Computed values

Q: What does MACE-MPA-0 (machine-learned potential) give for MgIn2P2 [P63/mmc]?
A: The single-crystal elastic constant C44 is 20.36 GPa, the ν (Hill average) is 0.305, the polycrystalline longitudinal sound velocity is 4.530 km s⁻¹, the speed of sound (shear waves, polycrystal) is 2.398 km s⁻¹ and the Debye temperature ΘD from the average sound velocity is 279.2 K.

Q: What does PET-OMat-S (machine-learned potential) give for tetragonal Ge₃Ni₂Sc [#139]?
A: The single-crystal elastic constant C44 is 44.99 GPa, the ν (Hill average) is 0.324, the polycrystalline longitudinal sound velocity is 5.122 km s⁻¹, the speed of sound (shear waves, polycrystal) is 2.614 km s⁻¹ and the Debye temperature ΘD from the average sound velocity is 347.2 K.

Task: estimate the MACE-MPA-0 (machine-learned potential) result for tetragonal Fe₄MgRh₅ [#123].
Answer: single-crystal elastic constant C44 98.33 GPa, ν (Hill average) 0.333, polycrystalline longitudinal sound velocity 5.387 km s⁻¹, speed of sound (shear waves, polycrystal) 2.697 km s⁻¹ and Debye temperature ΘD from the average sound velocity 373.3 K

Task: estimate the MACE-MPA-0 (machine-learned potential) result for tetragonal CHf₃N₂Nb [#107].
Answer: single-crystal elastic constant C44 120.6 GPa, ν (Hill average) 0.271, polycrystalline longitudinal sound velocity 5.814 km s⁻¹, speed of sound (shear waves, polycrystal) 3.257 km s⁻¹ and Debye temperature ΘD from the average sound velocity 456.9 K

Q: What does EAM (force field) give for tetragonal Al₈Ti [#139]?
A: The single-crystal elastic constant C44 is 50.60 GPa, the ν (Hill average) is 0.313, the polycrystalline longitudinal sound velocity is 7.283 km s⁻¹, the speed of sound (shear waves, polycrystal) is 3.801 km s⁻¹ and the Debye temperature ΘD from the average sound velocity is 497.6 K.

Task: estimate the SevenNet-l3i5+D3(BJ) (machine-learned potential) result for lithium niobate-type zinc metagermanate.
Answer: single-crystal elastic constant C44 84.85 GPa, ν (Hill average) 0.297, polycrystalline longitudinal sound velocity 7.208 km s⁻¹, speed of sound (shear waves, polycrystal) 3.873 km s⁻¹ and Debye temperature ΘD from the average sound velocity 602.3 K

Task: estimate the PET-OMAD-S (machine-learned potential) result for tetragonal HfMgPt₂Sr [#119].
Answer: single-crystal elastic constant C44 28.47 GPa, ν (Hill average) 0.348, polycrystalline longitudinal sound velocity 3.592 km s⁻¹, speed of sound (shear waves, polycrystal) 1.736 km s⁻¹ and Debye temperature ΘD from the average sound velocity 207.5 K

Q: What does PET-OMat-S (machine-learned potential) give for tetragonal InPt₂Sc₂ [#127]?
A: The single-crystal elastic constant C44 is 44.89 GPa, the ν (Hill average) is 0.344, the polycrystalline longitudinal sound velocity is 4.009 km s⁻¹, the speed of sound (shear waves, polycrystal) is 1.956 km s⁻¹ and the Debye temperature ΘD from the average sound velocity is 243.2 K.

Q: What does PET-OMat-S (machine-learned potential) give for tetragonal Hf₃IrRu₂ [#123]?
A: The single-crystal elastic constant C44 is 75.05 GPa, the ν (Hill average) is 0.328, the polycrystalline longitudinal sound velocity is 4.455 km s⁻¹, the speed of sound (shear waves, polycrystal) is 2.254 km s⁻¹ and the Debye temperature ΘD from the average sound velocity is 291.3 K.

Q: What does PET-OMat-S (machine-learned potential) give for tetragonal B₂GeMn₅ [#140]?
A: The single-crystal elastic constant C44 is 137.3 GPa, the highest phonon frequency at q = 0 for the cell used in the calculation is 593.9 cm⁻¹, the ν (Hill average) is 0.232, the polycrystalline longitudinal sound velocity is 6.656 km s⁻¹, the speed of sound (shear waves, polycrystal) is 3.933 km s⁻¹ and the Debye temperature ΘD from the average sound velocity is 595.2 K.

Q: What does MACE-MPA-0 (machine-learned potential) give for rhombohedral Co₂Fe₂Mn₃ [#160]?
A: The single-crystal elastic constant C44 is 75.92 GPa, the ν (Hill average) is 0.245, the polycrystalline longitudinal sound velocity is 5.392 km s⁻¹, the speed of sound (shear waves, polycrystal) is 3.135 km s⁻¹ and the Debye temperature ΘD from the average sound velocity is 469.1 K.

Task: estimate the PBEsol result for hexagonal B₄C₄LiNa₃ [#187].
Answer: single-crystal elastic constant C44 43.07 GPa, highest phonon frequency at q = 0 for the cell used in the calculation 1096 cm⁻¹ and ν (Hill average) 0.194